DFT results

Calculations on Zn₂CrN₃ [Cmc2₁, #36] with r²SCAN yield a heat of formation of -0.3 eV atom⁻¹.

With r²SCAN, we obtain for ZnGaON [Pmc2₁, #26] a refractive index na (E ∥ a) of 2.255, an index of refraction for b-polarized light of 2.227 and a n (E ∥ c) of 2.265.